{"compound": "isolated system of two neutral chromium atoms", "system": "lowest electronic state found, relative to the separate atoms", "method": "scalar-relativistic r2SCAN", "remark": "not checked against measurements", "interatomic potential energy U(r) at r = 1.1 Å [eV]": 25.36, "interatomic potential energy U(r) at r = 1.2 Å [eV]": 12.62, "interatomic potential energy U(r) at r = 1.3 Å [eV]": 5.719, "interatomic potential energy U(r) at r = 1.4 Å [eV]": 2.372, "interatomic potential energy U(r) at r = 1.5 Å [eV]": 0.841, "interatomic potential energy U(r) at r = 1.6 Å [eV]": 0.123}
{"compound": "one adsorbed Cu atom at an A-type step (square microfacet) of Cu(111) with an alternating Cu–In step edge", "method": "r2SCAN+rVV10", "remark": "this method missed its lab check on barriers; the adatom is metastable, as it's lower once it enters or rearranges the surface; the added element's arrangement is assumed", "migration barrier on the upper terrace, by hopping [eV]": 0.061, "energy barrier for hops parallel to the step, at its lower edge [eV]": 0.317, "Ea for step descent by hopping (initial state at the upper step edge) [eV]": 0.623, "Ehrlich-Schwoebel (ES) barrier, hopping mechanism, as descent saddle minus terrace saddle [eV]": 0.492, "activation energy for step descent via the exchange mechanism, starting at the upper edge [eV]": 0.167, "Ehrlich–Schwoebel barrier for exchange (step-descent saddle energy minus terrace saddle energy) [eV]": 0.036}
{"compound": "a-InGaZnO4 cooled at a rate of 3 × 10¹² K/s", "system": "In atom (bonded to 6 O; 3.84 Å from the defect) at an O vacancy holding two H (charge 0; as two H on metals; the missing O was bonded to 2 In and 1 Ga; nearest metals Ga at 1.9 Å, In at 2.0 Å, In at 2.5 Å, Zn at 3.1 Å and Ga at 3.4 Å)", "method": "HSE06 on r2SCAN geometries", "remark": "such values missed their lab check, which had only other elements; a learned potential made the glass", "¹¹⁵In quadrupolar coupling constant C_Q [MHz]": 167}
{"compound": "the gas-phase dissociation TeCl(NMe2) → Te(NMe2) + Cl", "method": "ωB97M-V//ωB97X-D3(BJ)", "remark": "not checked against measurements", "D_0 [eV]": 2.75}
{"compound": "the aqueous conversion of [Cu(C2H4NO2)(H2O)] (distorted T-shaped, singlet, ligand bound by 1 amine N and 1 carboxyl O) to [Cu(C2H4NO2)(H2O)2] (T-shaped, singlet, ligand bound by 1 amine N)", "system": "balanced by liquid water; ligand, in any protonation state: glycinate", "method": "LC-ωPBE-D3(BJ)/SMD//B3LYP-D4 with no outer waters", "remark": "not checked against measurements", "standard free energy change ΔG° at 25 °C [kJ mol⁻¹]": 19.6}
{"compound": "Si", "system": "defect pair of a substitutional In dopant and a substitutional N dopant (In_Si–N_Si), charge 0, C3v symmetry", "method": "r²SCAN", "mean bond length d_N–Si from the defect N to its 3 nearest Si atoms (64-atom host supercell, 1×1×1 k-mesh) [Å]": 1.923, "total spin magnetic moment [μB]": 0}
{"compound": "amorphous Si46N32C26H28 (SiCN:H, [H] = 21 at.%)", "system": "one Xe atom", "method": "r2SCAN on r2SCAN+rVV10 geometries", "remark": "not checked against measurements; the glass is a bond-switching model; in some cells counted from a lower form of the glass, or the gas only turns or shifts at the saddle", "activation energy for permeation, from the gas phase to the top of the easiest path through the glass (median of 5 cells) [eV]": 4.90, "median diffusion activation energy ED (5 cells, maximum along the most favourable pathway through the glass, measured from the most stable site) [eV]": 4.29}
{"compound": "O out-diffusion at the Nb(110) surface", "system": "1.6 O atoms/nm², from its most stable site 2.15 to 4.3 Å deep to that up to 2.15 Å deep", "method": "BEEF-vdW + harmonic transition-state theory on rescaled rev-vdW-DF2 geometries and vibrations", "base-10 logarithm of the rate constant in s⁻¹ at 200 °C": -2.3, "base-10 logarithm of the rate constant in s⁻¹ at 300 °C": 0.4, "base-10 logarithm of the rate constant in s⁻¹ at 400 °C": 2.2}